RbNaCeF6 [P-31c] | r²SCAN | electrons per atom (filled shells, Rb 4p) 6.0 | band centre from the valence band top (filled shells, Rb 4p) -6.13 eV | electrons per atom (filled shells, Ce 5d) 1.2 | band centre from the valence band top (filled shells, Ce 5d) -1.62 eV | electrons per atom (filled shells, Ce 4f) 0.8 | band centre from the valence band top (filled shells, Ce 4f) -0.64 eV
Th(HSO4)2(SO4) [P-1, #2] | r²SCAN | elastic constant (C11) 105 GPa | elastic constant (C12) 39.5 GPa | elastic constant (C13) 42.8 GPa | elastic constant (C22) 56.6 GPa | elastic constant (C23) 26.2 GPa | elastic constant (C33) 66.0 GPa